Computed values

We ran HSE06 + SOC on Zn0.75Cd0.25O/ZnO (substrate: In0.25Ga0.75N(0001)) and found that its conduction-band edge of ZnO above that of Zn0.75Cd0.25O is 0.488 eV, its calculated band gap E_g of Zn0.75Cd0.25O is 1.885 eV and its calculated band gap E_g of ZnO is 2.478 eV.

When tetragonal ZnSiAs2 (100) on an orthorhombic CaZrO3 (010) substrate is calculated with r2SCAN+rVV10, the W_sep is 0.69 J m⁻², the shortest interfacial contact distance is 1.90 Å and the interface dipole Δ is 2.76 eV.

When B substituting for Si at the TiC(111)/4H-SiC(000-1) interface (3.05·10¹⁴ at./cm²) is calculated with HSE06 hybrid DFT (remark: a lone dopant may differ; an idealized interface; the same calculation in r2SCAN failed its lab check on Si and Ge), the electron Schottky barrier height shift, doped minus undoped is 0.70 eV.

When the 4H-SiC/a-Ba0.9Sc0.1O1.05 interface is calculated with r2SCAN with hybrid band edges (remark: a learned potential made the glass), the valence-edge offset (barrier for holes from 4H-SiC into Ba0.9Sc0.1O1.05) is 1.298 eV.

When Fm-3m ZrO2(110) on P4/mmm K2PdCl4(201) is calculated with r2SCAN+rVV10 with HSE06 band edges, the valence-band edge of ZrO2 above that of K2PdCl4 is 0.40 eV and the conduction-band edge of ZrO2 above that of K2PdCl4 is 2.35 eV.

When orthorhombic RuSb2 (101) on a tetragonal CaO2 (001) substrate is calculated with r2SCAN+rVV10, the W_sep is 1.73 J m⁻², the shortest interfacial contact distance is 1.91 Å and the interface dipole Δ is 0.09 eV.

When tetragonal TaO2 (101) on a cubic KMnF3 (111) substrate is calculated with r2SCAN+rVV10 (remark: this method failed a lab check: work of separation), the W_sep is 1.59 J m⁻².

When hexagonal Tb (0001) on an orthorhombic Sr2PdO3 (001) substrate is calculated with r2SCAN+rVV10 (remark: this method failed a lab check: work of separation), the W_sep is 2.70 J m⁻².

When R-3m Sb(0001) on I-42m Cu2HgGeS4(110) is calculated with r2SCAN+rVV10 (remark: this method failed a lab check: work of separation), the W_sep is 0.42 J m⁻².

When orthorhombic NiSi (001) on a trigonal Ti2O (01-11) substrate is calculated with r2SCAN+rVV10, the W_sep is 3.20 J m⁻², the shortest interfacial contact distance is 2.35 Å and the work function of NiSi minus that of Ti2O is 1.13 eV.

We ran r2SCAN+rVV10 on the interface between Ga (010) and TaN-terminated ε-TaN-type TaN (0001) and found that its W_sep is 1.83 J m⁻², its adhesion energy W_ad (capped at twice the metal's surface energy) is 1.83 J m⁻², its angle of contact is 67 ° and its interfacial spacing d is 1.90 Å.

We ran r2SCAN meta-GGA on a Mo2N/Si (111) Schottky junction and found that its interface energy is 0.83 J m⁻².

When cubic HfW2 (100) on top of orthorhombic InPO4 (011) is calculated with r2SCAN+rVV10 with HSE06 band edges (remark: this method failed a lab check: a barrier's change between two metals on one substrate), the Schottky barrier Φ_n is 0.69 eV and the Schottky barrier Φ_p is 3.84 eV.

When a-HfSiO4 covered by crystalline NbWC2 is calculated with r2SCAN meta-GGA (remark: a learned potential made the glass; this method failed its lab check), the effective work function (EWF) is 4.425 eV.

When a LaZn/Si (001) Schottky junction is calculated with r2SCAN with HSE06 band edges (remark: this method failed its lab check), the Schottky barrier Φ_n is 0.15 eV and the Schottky barrier Φ_p is 0.97 eV.

We ran r2SCAN+rVV10 on Co(0001) on MoB2(10−14) (rhombohedral MoB2 structure) and found that its interfacial spacing d is 1.70 Å.

We ran r2SCAN+rVV10 on the interface between Ni (001) and CeO2 (111) (remark: this method failed a lab check: a work of adhesion's change between two substrates) and found that its W_sep is 2.00 J m⁻², its adhesion energy W_ad (capped at twice the metal's surface energy) is 2.00 J m⁻² and its angle of contact is 108 °.

We ran r2SCAN+rVV10 on zircon-type ZrSiO4 (110) on a hexagonal BaAgP (10-10) substrate and found that its W_sep is 0.42 J m⁻², its shortest interfacial contact distance is 2.29 Å and its interface dipole Δ is 0.47 eV.

We ran r2SCAN+rVV10 with HSE06 band edges on the hexagonal CaAgAs (10-10)/monoclinic As2Te3 (001) heterointerface and found that its valence-band edge of CaAgAs above that of As2Te3 is 0.71 eV.

We ran dielectric-dependent PBE0 on the Ge/a-Ta0.8La0.2O2.3 interface (remark: a learned potential made the glass; this method failed its lab check) and found that its calculated E_g,ins is 5.689 eV.

When rhombohedral RbErO2 (10-14) on a bixbyite Lu2O3 (110) substrate is calculated with r2SCAN+rVV10, the W_sep is 1.43 J m⁻², the shortest interfacial contact distance is 2.18 Å and the interface dipole Δ is -1.14 eV.

When the 4H-SiC/a-Si0.8La0.2O1.9 interface is calculated with r2SCAN with hybrid band edges (remark: a learned potential made the glass), the valence-edge offset (barrier for holes from 4H-SiC into Si0.8La0.2O1.9) is 2.586 eV.

When a-ZrO2 covered by largely disordered AlTl, with 4.5 interfacial O atoms per nm² is calculated with r2SCAN with HSE06 band edges (remark: a learned potential made the glass; doubtful), the Schottky barrier Φ_p is 4.215 eV.

We ran r2SCAN+rVV10 on ML WS2 on a Ru (0001) electrode and found that its unrelaxed work of adhesion is 1.524 J m⁻², its height of the monolayer above the substrate surface is 2.287 Å, its WF of the contact is 5.079 eV and its vacuum level (VL) shift due to the added sheet is -0.559 eV.